First-principles data

Crystal & Space group & System & Functional & Remark & Result \\
\hline
transition state of the gas-phase silylation Ni(CH2CHCH2)Cp + Si2H6 → Ni(SiH3)Cp + SiH3CH2CHCH2 & - & triplet path & ωB97X-D3(BJ) & - & Si-C distance (forming bond) 2.23 Å; Mayer bond order between the bond-forming Si and C atoms 0.54 \\
aqueous conversion of [In(NH2OH)(H2O)5]³⁺ (octahedral, singlet, ligand bound by 1 O on N, protonated at amine N) to [In(NH2OH)(H2O)6]³⁺ (capped octahedral, singlet, ligand bound by 1 O on N, protonated at amine N) & - & balanced by liquid water; ligand, in any protonation state: hydroxylamine & ωB97M-V/SMD//B3LYP-D4 with no outer waters & not checked against measurements & standard Gibbs energy difference (products − reactants) at 25 °C 10.5 kJ mol⁻¹ \\
H interstitial defect in amorphous In2O3 & - & mean over sites & HSE06 + transition-state theory with r2SCAN prefactors & a learned potential made the glass; not checked against measurements & log10(rate/s⁻¹) at T = 100 °C, Grotthuss-type proton hop from O to O with the lowest barrier, charge +1 6.6; log10(rate/s⁻¹) at T = 250 °C, Grotthuss-type proton hop from O to O with the lowest barrier, charge +1 8.4; log10(rate/s⁻¹) at T = 400 °C, Grotthuss-type proton hop from O to O with the lowest barrier, charge +1 9.3 \\
AlN(10-10) with one NH2 on each surface Al atom and one H on each surface N atom & - & surface N atom (bonded to H and Al, and to Al of the adsorbate; accepting an H bond from N; 0.2 Å below the adsorbate-free surface's top heavy atom) beside the adsorbed product of the step N-H* + N-AlMe2* → (N)2AlMe* + CH4 (earlier: AlMe3 monomer binds at N-H and loses Me as CH4), coverage 1.08 per nm² & r2SCAN ΔSCF on r2SCAN+rVV10 geometries & its lab check passed, but had no case like this; the product may have lower forms & N 1s core-level binding energy (CLBE, from the surface's pre-adsorption vacuum level, aligned to one measured peak) 400.75 eV; N 1s core-level shift with respect to the substrate line -0.12 eV; N 1s core-level shift excluding final-state screening, relative to the same line of the substrate -0.52 eV; core-hole screening contribution to the N 1s BE shift relative to the substrate signal 0.40 eV \\
gas-phase reaction AlBr3(PH3) → AlBr3 + PH3 & - & - & a collision-limit estimate on r2SCAN-D4//PBE0-D3(BJ) & not checked against measurements & upper bound on log10(k∞/s⁻¹) at 200 °C 8.7; upper bound on log10(k∞/s⁻¹) at 300 °C 10.2; upper bound on log10(k∞/s⁻¹) at 400 °C 11.3 \\
the gas-phase dissociation PtO(OH)⁻ → Pt(OH) + O⁻ & - & - & ωB97M-V//ωB97X-D3(BJ) & not checked against measurements; unsure, as CCSD(T) disagrees & E_diss at 0 K 5.52 eV \\
a-Al2O3 slab with 7.2 surface OH per nm² & - & reaction O-H* + MoOF4 → O-MoOF3* + HF at a full inhibitor layer of aniline (bound by aniline + OH* → C6H6N* + H2O; 4.5 per nm²), 1.11 nm² cell & r2SCAN+rVV10 & not checked against measurements; from a constrained structure, not a true saddle; one patch of a glass that a learned potential made; the slab has a lower form; the true top may be higher & TS energy relative to separated reactants 1.21 eV; activation energy from the adsorbed state 1.68 eV; transition-state energy difference between the inhibited and uninhibited surfaces (inhibited − uninhibited, each at its best site) 2.54 eV \\
water-induced Si–H bond rupture in Si(GeH3)(SiH3)2–H, a cluster model for SiGe, in aqueous solution & - & 3 further explicit waters, in pure water, associative path & ωB97M-V/SMD//B3LYP-D4 & this method missed its lab check & free energy of the pre-reaction complex with respect to the isolated reactants at 25 °C 23.3 kJ mol⁻¹; relative Gibbs energy of the intermediate adduct (25 °C, separated reactants taken as zero) 116.0 kJ mol⁻¹; Gibbs free energy of TS2 (Si–H cleavage and 2 H transfers) relative to the separated reactants at 25 °C 141.3 kJ mol⁻¹; G(product complex) − G(separated reactants) at 25 °C -21.5 kJ mol⁻¹ \\
180° (100) wall between ferroelectric domains of Pca21 orthorhombic Hf0.75Zr0.25O2 & - & with the tetragonal pattern reversed and the polar layers in register, cations ordered with one Zr in each 12-atom cell & r2SCAN meta-GGA & not checked against measurements & domain wall energy per unit area 278.1 mJ/m²; DW motion barrier, whole wall one step, O crossing the cation plane 43.1 mJ/m²; change in polarisation across the wall, with O crossing the cation plane 137.8 μC/cm2 \\
the gas-phase dissociative ionization e⁻ + GeCl3(NC4H8) → GeCl2(NC4H8) + Cl⁺ + 2 e⁻ & - & ligand: pyrrolidino & PBE0-D3(BJ)//ωB97X-D3(BJ) & not checked against measurements & minimum energy thermochemically required for the reaction at 0 K 16.69 eV \\
InGaZnO4 & P2/m & interstitial Ga, with its cations ordered, net spin 1 μB at charge +2 and 0 μB at charge +1, in a metastable form at charge +1 & HSE06 hybrid DFT & one charge is never the lowest (negative U); the same atoms are lower as another defect; such values missed their lab check & E_rel (q = +2, from the q = +1 geometry) 0.87 eV; S (q = +2, from the q = +1 geometry) 19; ħω_eff, charge state q = +2, along the +2/+1 configuration coordinate 39 meV; ħω_eff, charge state q = +1, along the +2/+1 configuration coordinate 37 meV; emission linewidth at 0 K for hole capture by the +1 charge state 0.52 eV \\
pristine W(110) & - & bis(ethylbenzene)molybdenum adsorbed on a full inhibitor layer of 3-hexyne (bound by hexyne → C6H9* + ½ H2; 3.4 per nm²), less one molecule per cell,, 1.48 nm² cell, gas at 10 Pa & transition-state theory on optB88-vdW//r2SCAN+rVV10 & not checked against measurements; a structure isn't fully relaxed; with estimated vibrations & log₁₀ of the equilibrium fractional surface coverage of the undissociated molecule at 250 °C, reactions excluded -3.1 \\
gas-phase reaction HfCp2Cl2 + HOSiH2OSiH2OH → Hf(OSiH2OSiH2OH)CpCl2 + CpH & - & path: direct proton transfer from the second OH; second reactant: a molecular model of a pair of neighbouring silanols; surface modeled: silica & ωB97X-D3(BJ) & - & entropy of the singlet transition state for step 2 of 2 relative to the separated reactants at 298 K and 1 bar -213.5 J/(mol K); change in zero-point energy from the free reactants to the transition state of step 2 of 2 on the singlet surface -5.1 kJ mol⁻¹ \\
reaction tmeda* → CH3N(CH2)CH2CH2N(CH3)CH3* + H* on Ni/Si-terminated NiSi(111) & - & tmeda: tetramethylethylenediamine & rev-vdW-DF2 & not checked against measurements & reaction energy relative to isolated adsorbed species, without coadsorbate interactions -0.37 eV \\
cubic RuSi & Pm-3m & - & RPBE on rescaled r2SCAN geometries & not checked against measurements & bulk Sharvin conductance per unit area in the [10-1] direction at 300 K 0.441 ×10¹⁵ S/m² \\
anti-ThCr2Si2-type La2BiO2 & - & r2SCAN structure & r2SCAN + Boltzmann transport with a constant mean free path & not checked against measurements & three-axis average of the transverse orbital MR at a field-mean free path product of 100 T nm 0.69 %; three-axis average of the transverse orbital MR at a field-mean free path product of 1000 T nm 23 %; orbital magnetoresistance with field parallel to current (average of three axes, B times mean free path = 100 T nm) 0.27 %; orbital magnetoresistance with field parallel to current (average of three axes, B times mean free path = 1000 T nm) 4.9 % \\